RPBE ΔSCF on r2SCAN+rVV10 geometries gives a Sn atom (in C6H18N3Sn; bonded to 3 N, and to 2 Al of the surface) of reacted Sn(NMe2)4 (split into C6H18N3Sn (on Al) and C2H6N (on Al)) on clean (111) surface of aluminum (coverage 0.91 per nm²) (remark: its lab check passed, but had no case like this; its calibration, in a metal, may not carry over; other products may be lower) a Sn 3d5/2 binding energy (referenced to the Fermi level, calibrated to one measured line) of 484.97 eV.
r2SCAN meta-GGA gives N trapped at a vacancy of Mo in MoP [P-6m2] (N next to 3 P and 1 Mo, including the vacancy's formation, N taken from NH3 with release of H2, removed Mo referred to the pure element) (remark: not checked against measurements) a solution energy without ZPE correction of 4.92 eV and an E$_{sol}$ (with ZPE) of 4.50 eV.